DFT results

Compound; Symmetry; Case; Method; Result
Sc3VRu4; P4/mmm; -; GGA-PBEsol; V/N 15 Å3/atom
A15 Ta3Sn; -; Be_Sn, site fraction 1/8; SCAN+rVV10; electronic DOS in a window of about ±0.4 eV centered on the Fermi energy 0.966 states/eV per atom
AuPO4; C2/c; -; GGA-PBEsol; bulk modulus 30 GPa
Al5PSb2As2; Cm; -; GGA-PBEsol; "orientationally averaged effective hole mass (harmonic average) 0.320 m0; modulus of rigidity (Hill average) 35.48 GPa; E_Hill 90.22 GPa; ω_max(Γ) of the simulation cell 409.6 1/cm; excess enthalpy over a mechanical mixture of Imm2 Al5PAs4 and Imm2 Al5PSb4 17.35 meV per atom; ν_H 0.271"
In2AlAs3; C2; Hg_In (site 3 of 3), 12.5% Hg-doped; r²SCAN; "length of lattice vector a 13.36 Å; lattice constant b 5.955 Å; lattice parameter c 8.405 Å; mean distance between the dopant and its 4 nearest neighbours 2.633 Å; atomic volume change ΔΩ/Ω_0 -0.137 %"
ZrVTe4; -; ultrathin sheet; GGA-PBEsol; workfunction 4.8 eV
Be4B; P4/nmm; B_Be^{0} (11-fold site), 40-atom simulation cell; LAK; electronic DOS in a window of about ±0.4 eV centered on the Fermi energy 0.089 states/eV per atom
Pd8AuZn2(001) surface; C2/m; d_slab = 17.8 Å; HSE12; electronic DOS in a window of about ±0.2 eV centered on the Fermi energy 0.331 states/eV per atom